Computed values

Task: estimate the rev-vdW-DF2 result for the surface reaction cyclo[CH₂CH₂CHCHCH](ads) → CpH(ads) + H(ads) on Cu(111) (remark: not checked against measurements).
Answer: reaction energy (each species adsorbed separately) 0.10 eV

Task: estimate the r²SCAN result for a boron-on-gallium substitution next to hydrogen at an interstitial site (B(Ga)–Hᵢ) in ZB GaAs (lowest-energy structure taken separately for each charge).
Answer: lowest principal value of the elastic dipole (positive if it expands the crystal) (charge -1, Fermi level at the valence band top) -8.7 eV, middle principal value of the elastic dipole (positive if it expands the crystal) (charge -1, Fermi level at the valence band top) -8.7 eV and highest principal value of the elastic dipole (positive if it expands the crystal) (charge -1, Fermi level at the valence band top) 0.9 eV

Task: estimate the PBEsol (partly with r²SCAN force constants) + T-matrix and Boltzmann transport result for a tungsten-on-indium substitution (W(In)) in GaInZnO₄ (R3m) (modeled as ordered, q = +3 defects at 1E20/cm³, no phonon scattering by electrons or holes) (remark: the same calculation in r2SCAN missed its lab check on dopants that give free carriers; the defect's scattering is probably a little low; the change in the bonds probably reaches beyond the atoms calculated; the real, disordered material conducts heat much less well).
Answer: mean phonon-defect scattering rate (0.5 THz) 0.17 ns⁻¹, mean phonon-defect scattering rate (1 THz) 2.8 ns⁻¹, mean phonon-defect scattering rate (1.5 THz) 110 ns⁻¹, mean phonon-defect scattering rate (2 THz) 190 ns⁻¹, mean phonon-defect scattering rate (3 THz) 95 ns⁻¹ and mean phonon-defect scattering rate (4 THz) 130 ns⁻¹

Task: estimate the rev-vdW-DF2 with HSE06 band edges result for a magnesium-on-titanium substitution (Mg(Ti)) in anatase TiO₂ (each chemical potential set to the energy per atom of the pure element) (remark: not checked against measurements).
Answer: formation energy with Fermi level in mid gap 4.11 eV and most stable charge with Fermi level in mid gap -2 e